DFT results

gaseous Co(SiHCl2)(acac) (acac: acetylacetonate) was studied in r2SCAN-D4//ωB97X-D3(BJ), where its doublet energy relative to the quartet state equals 5.5 kJ mol⁻¹.